* InAs, In-site Al (Al_In), electrically neutral: HSE06 hybrid DFT on-site force constant of Al (in any direction) 8.6 eV/Å²
* GaP, Ga-site Al (Al_Ga), electrically neutral: DFT (PBEsol) on-site force constant of Al (in any direction) 11.1 eV/Å²
* ZnInGaO4 (No. 160), Ga-site Al (Al_Ga), ordered structure, neutral charge state: DFT (PBEsol) on-site force constant of Al (softest direction) 15.1 eV/Å², on-site force constant of Al (intermediate direction) 21.4 eV/Å², on-site force constant of Al (stiffest direction) 21.4 eV/Å²
* MgO, Mg-site Al (Al_Mg), net charge +1 e: r2SCAN meta-GGA on-site force constant of Al (in any direction) 17.5 eV/Å²
* rutile SnO2, Sn-site Al (Al_Sn), net charge -1 e: HSE06 hybrid DFT on-site force constant of Al (softest direction) 10.4 eV/Å², on-site force constant of Al (intermediate direction) 12.4 eV/Å², on-site force constant of Al (stiffest direction) 17.8 eV/Å²
* diamond cubic Si (Fd-3m), Al on Si's site, charge -1: HSE06 hybrid DFT on-site force constant of Al (in any direction) 11.9 eV/Å²